{"compound": "In2GaAs3", "space_group": "P3m1, trigonal", "system": "using the In2GaP3 cell parameters", "method": "DFT (PBEsol)", "compression modulus [GPa]": 95}
{"compound": "ordered In0.25Ga0.25Sc0.5N", "space_group": "P-42m, tetragonal", "system": "using the InGaAl2N4 cell parameters", "method": "SevenNet-l3i5+D3(BJ) (machine-learned potential)", "compression modulus [GPa]": 264}
{"compound": "Li5TiNAs2", "space_group": "P4/mmm, tetragonal", "method": "DFT (PBEsol)", "compression modulus [GPa]": 67}
{"compound": "SrCaHf2O6", "space_group": "Cmmm", "method": "MACE-MPA-0+D3(BJ) (machine-learned potential)", "compression modulus [GPa]": 164}
{"compound": "Y2CrMnO6", "space_group": "P-6m2, hexagonal", "method": "MACE-MPA-0 (machine-learned potential)", "compression modulus [GPa]": 156}
{"compound": "Ru3Pt", "space_group": "Pm-3m, cubic", "system": "using the Fe3Pt cell parameters", "method": "MACE-MPA-0 (machine-learned potential)", "compression modulus [GPa]": 520}
{"compound": "Na2TaNbO6", "space_group": "R3", "method": "SevenNet-l3i5+D3(BJ) (machine-learned potential)", "compression modulus [GPa]": 120}
{"compound": "ordered Ba0.5Sr0.5ZrO3", "space_group": "Amm2, orthorhombic", "method": "rigid-ion Morse (force field)", "remark": "doubtful", "compression modulus [GPa]": 181}
{"compound": "ordered GeZr0.5Ti0.5O3", "space_group": "R3m, rhombohedral", "method": "SevenNet-0 (machine-learned potential)", "compression modulus [GPa]": 90}
{"compound": "TaNbN2", "space_group": "P-6", "method": "DFT (PBE)", "compression modulus [GPa]": 294}
{"compound": "ordered Zn0.5Hg0.5S0.5Se0.5", "space_group": "R3m, rhombohedral", "method": "MACE-MPA-0 (machine-learned potential)", "compression modulus [GPa]": 53}
{"compound": "Ta5NbN6", "space_group": "P-6", "method": "PET-OMAD-S (machine-learned potential)", "compression modulus [GPa]": 290}
{"compound": "ZrSSe", "space_group": "R3m, rhombohedral", "method": "PET-OMat-S (machine-learned potential)", "compression modulus [GPa]": 40}
{"compound": "ZrO2", "space_group": "Fm-3m, cubic", "system": "using the CeO2 cell parameters", "method": "SevenNet-l3i5 (machine-learned potential)", "compression modulus [GPa]": 118, "lab value": "ZrO2 (cubic, Fm-3m): bulk modulus = 239 GPa (film, nanostructure, nanocrystalline, 5-10 nm grains, stabilizer-free, derived from indentation, nanoindentation)"}
{"compound": "PtCoCu2", "space_group": "R3m, rhombohedral", "method": "EAM (force field)", "compression modulus [GPa]": 144}
{"compound": "HfNbGa4", "space_group": "Pmmm, orthorhombic", "method": "PET-OMat-S (machine-learned potential)", "compression modulus [GPa]": 103}
{"compound": "Ca3Mg2", "space_group": "P4/mbm, tetragonal", "method": "SevenNet-l3i5 (machine-learned potential)", "remark": "doubtful: it relaxed to a cell whose proportions differ from the given one's by over 8%", "compression modulus [GPa]": 25}
{"compound": "SnCdS2", "space_group": "P4/mmm, tetragonal", "method": "DFT-LDA", "compression modulus [GPa]": 76}
{"compound": "Cu5Al3", "space_group": "P-6m2, hexagonal", "method": "EAM (force field)", "compression modulus [GPa]": 104}
{"compound": "ordered Mg0.75Zn0.25O", "space_group": "Cmmm, orthorhombic", "method": "RPBE", "compression modulus [GPa]": 146}
{"compound": "Ba2TiTe4", "space_group": "I4/mmm, tetragonal", "method": "MACE-MPA-0 (machine-learned potential)", "compression modulus [GPa]": 36}
{"compound": "TaW", "space_group": "Pm-3m, cubic", "method": "r2SCAN meta-GGA", "compression modulus [GPa]": 257}
{"compound": "TiBiAl2O6", "space_group": "R3, rhombohedral", "method": "CHGNet 0.3.0 (machine-learned potential)", "compression modulus [GPa]": 106}
{"compound": "In3PAs2", "space_group": "I-4m2, tetragonal", "method": "GFN1-xTB (tight binding)", "compression modulus [GPa]": 57}
{"compound": "Tl2AgTiF6", "space_group": "Fm-3m, cubic", "method": "DFT (PBEsol)", "compression modulus [GPa]": 36}
{"compound": "Al3NP2", "space_group": "P3m1, trigonal", "method": "PET-MAD-S 1.6 (machine-learned potential)", "compression modulus [GPa]": 97}
{"compound": "Ba2Fe4P3Br3", "space_group": "Amm2, orthorhombic", "method": "PET-OMat-S (machine-learned potential)", "compression modulus [GPa]": 32}
{"compound": "Ag6ZnSn", "space_group": "Pmm2, orthorhombic", "method": "PET-OMAD-S (machine-learned potential)", "compression modulus [GPa]": 98}
{"compound": "NbRhCoAg", "space_group": "Pmmm", "method": "MACE-MPA-0 (machine-learned potential)", "compression modulus [GPa]": 190}
{"compound": "ordered Ga0.5Al0.5Sb", "space_group": "P3m1, trigonal", "method": "PET-OMAD-S (machine-learned potential)", "compression modulus [GPa]": 49}
{"compound": "Sr2SnRuO6", "space_group": "P4/mmm", "method": "SevenNet-l3i5 (machine-learned potential)", "compression modulus [GPa]": 153}
{"compound": "BAl3AsSb3", "space_group": "R3m, rhombohedral", "method": "SevenNet-l3i5 (machine-learned potential)", "compression modulus [GPa]": 59}